First-principles data

| Crystal | Symmetry | Case | Theory | Result |
|---|---|---|---|---|
| C1 Ga1 Hf2 | R3m, rhombohedral | neutral V_Hf defect (site 2 of 2), 28-atom simulation cell | DFT (LDA) | density of states within about 0.4 eV of the Fermi energy 0.450 states/eV per atom |
| Co1 Cu1 S2 | P21/m, monoclinic | - | DFT (PBEsol) | elastic Debye temperature θ_D 349.8 K |
| Ga1 Ru2 V1(110) surface | Fm-3m, cubic | slab thickness = 6.3 Å | optB88-vdW | density of states within about 0.2 eV of the Fermi energy 0.934 states/eV per atom |
| α-GaBr2(001) surface | - | slab thickness = 5.0 Å | hybrid DFT (HSE06) | E_vac − E_CBM 2.82 eV |